DFT results

gas-phase dissociation WOF4(NHMe2) → WOF3(NHMe2) + F by r2SCAN-D4//ωB97X-D3(BJ) (remark: not checked against measurements) -> energy required to break the bond at T = 0 K 5.26 eV